Calculated properties

Calculations on the (010) surface of TiVO4 in Cmmm (6.5 Å film) with PBEsol yield a DOS within ~0.2 eV of E_F of 0.245 states/eV per atom, a spin polarisation in the vicinity of the Fermi level of 97.42 % and a maximum spin magnetic moment on a single atom of 0.969 Bohr magnetons. With RPBE, we obtain for TiHfSi4 in Amm2 a DOS within ~0.2 eV of E_F of 0.235 states/eV per atom. Calculations on the (100) surface of NbCrC in P4/nmm (4.6 Å film) with PBEsol (remark: doubtful) yield a DOS within ~0.2 eV of E_F of 0.819 states/eV per atom, a spin polarisation in the vicinity of the Fermi level of 21.98 % and a maximum spin magnetic moment on a single atom of 1.381 Bohr magnetons. Calculations on the (11-20) face of WVZrC2 in R3m (thickness t = 9.3 Å) with r2SCAN yield a DOS within ~0.2 eV of E_F of 0.599 states/eV per atom.